First-principles data

PBE0-D3(BJ)//ωB97X-D3(BJ) predicts that the gas-phase ligand exchange Rh(cod)Cp + AlH3 → RhH(cod) + AlH2Cp (cod: 1,5-cyclooctadiene) (remark: not checked against measurements) has a ΔH_rxn at 298 K of 116.4 kJ/mol.
ωB97M-V//ωB97X-D3(BJ) gives the gas-phase dissociative electron attachment e⁻ + WO2(NMe2) → WO(NMe2)⁻ + O (remark: not checked against measurements; a ground state's spin is unsure) a reaction threshold energy from thermochemistry at 0 K of 6.20 eV.
B3LYP-D4/C-PCM gives the first transition state in the aqueous cleavage of the Si-O bond of Si(OSiH3)(OH)2-OSiH3 (a cluster model of SiO2) by H2F3⁻ (3 further explicit waters, etchant at 1 mol/L, associative path; at this point: Si-F forms) a Si–O_LG distance (LG: leaving group) of 1.694 Å, an unsigned wavenumber of the imaginary mode of 151 1/cm, a silicon–fluorine separation along the forming bond of 2.167 Å and a bond angle between the attacking and departing groups of 177 °.
LAK on r2SCAN geometries gives an O atom (bonded to 3 Ga; 2.61 Å from the defect) at an O vacancy holding two H (charge +2; as one H on metal and a hydroxyl; the missing O was bonded to 1 In and 2 Ga; nearest metals Ga at 1.9 Å, Ga at 2.1 Å, In at 2.3 Å, Zn at 2.9 Å and Zn at 3.1 Å) in amorphous InGaZnO4 (remark: such values missed their lab check; a learned potential made the glass; includes a lasting rearrangement of the glass) a ¹⁷O C_Q of 5.28 MHz.
r2SCAN predicts that an In atom (bonded to 6 O; 2.87 Å from the defect) at interstitial H (charge +1; as a hydroxyl; nearest metals Ga at 2.4 Å, Zn at 2.6 Å, In at 2.7 Å, Ga at 2.8 Å and In at 2.9 Å) in amorphous In-Ga-Zn oxide (In:Ga:Zn = 2:2:1) (remark: such values missed their lab check, which had only other elements; a learned potential made the glass) has a ¹¹⁵In NMR quadrupolar coupling parameter C_Q of -154 MHz and an EFG tensor asymmetry of 0.37.
r2SCAN+rVV10 predicts that the etch step *Mg + *OH + HBr(g) → *Mg-Br + H2O(g) (HBr turning OH into H2O; once the site has reacted with 1 HBr) on bare MgO(100) (1.41 nm² cell) has a Mg-Br distance at the transition state (a bond that the reaction forms) of 2.72 Å, a O-H distance at the transition state (a bond that the reaction forms) of 1.26 Å, a scissile Br–H bond length in the transition structure of 1.68 Å, a O-Mg distance at the transition state (a bond that the reaction breaks, shortest of 5) of 2.27 Å, a O-Mg distance at the transition state (a bond that the reaction breaks, longest of 5) of 2.87 Å and a transition-state imaginary frequency ν‡ (lower limit) of 483 1/cm.
transition-state theory on ωB97M(2)//PBE0-D3(BJ) gives the gas-phase reaction HfCl4 + H2O → HfCl3(OH) + HCl (remark: not checked against measurements; the barrier from the reactants' complex may be much higher) a log10 k_eff (s⁻¹) per molecule at 100 Pa co-reactant pressure and 200 °C of 1.5, a log10 k_eff (s⁻¹) per molecule at 100 Pa co-reactant pressure and 300 °C of 1.8 and a log10 k_eff (s⁻¹) per molecule at 100 Pa co-reactant pressure and 400 °C of 2.1.
scalar-relativistic CCSD(T) predicts that the isolated neutral Pd–Te diatomic system (lowest-energy electronic solution found, head-on encounter, energy as ECM) (remark: not checked against measurements) has a r_min(E = 1 eV) of 1.915 Å, a r_min(E = 3 eV) of 1.838 Å, a r_min(E = 10 eV) of 1.680 Å, a r_min(E = 30 eV) of 1.478 Å and a r_min(E = 100 eV) of 1.223 Å.